First-principles data

InGaZnO₄ in the amorphous phase, Ga atom (bonded to 4 O; 3.76 Å from the defect) at an O vacancy holding two H (charge 0; as two H on metals; the missing O was bonded to 1 Ga and 2 Zn; nearest metals Zn at 1.5 Å, Zn at 2.7 Å, Zn at 2.8 Å, Zn at 3.5 Å and Ga at 3.5 Å)
functional: HSE06 on r2SCAN geometries
remark: such values missed their lab check; a learned potential made the glass; the structure isn't a minimum in HSE06; includes a lasting rearrangement of the glass
⁷¹Ga quadrupole coupling constant (C_Q): 7.6 MHz

a-In-Ga-O (cation ratio In:Ga = 1:2), Ga atom (bonded to 5 O at 1.82 to 2.03 Å), defect-free, quenched sample 1
functional: HSE06 on r2SCAN geometries
remark: such values missed their lab check; a learned potential made the glass
⁷¹Ga quadrupole coupling constant (C_Q): -37.0 MHz

amorphous indium gallium zinc oxide with an atomic ratio of In:Ga:Zn = 1:3:2, Ga atom (bonded to 4 O; 2.97 Å from the defect) at interstitial H (charge +1; as a hydroxyl; nearest metals Zn at 2.5 Å, In at 2.5 Å, Ga at 2.5 Å, Zn at 2.6 Å and In at 2.7 Å)
functional: DFT-r2SCAN
remark: such values missed their lab check; a learned potential made the glass
⁷¹Ga quadrupole coupling constant (C_Q): 26.4 MHz
asymmetry ηQ of the quadrupole coupling tensor: 0.16